Simulation summary

compound & symmetry & system & functional & result \\
\hline
Y$_{3}$TiO$_{6}$ & R3 & - & PBEsol & V/N 13.1 Å³ per atom \\
VSnO4 & I41md & (110) surface, 9.2 Å film & GAM & magnetization M 0.17 μ_B/atom \\
Ba$_{3}$Sr$_{4}$O$_{7}$ & Immm & substitutional selenium impurity at the oxygen site ($\mathrm{Se_{O}}$) (site 4 of 4), substituted fraction x = 1/14 & r2SCAN & ΔE$_{sub}$ 2.37 eV \\
InGa$_{3}$As$_{4}$ & Pm$\bar{3}$m & - & r2SCAN & DOS within ~0.4 eV of E$_{F}$ 0.474 states/eV per atom \\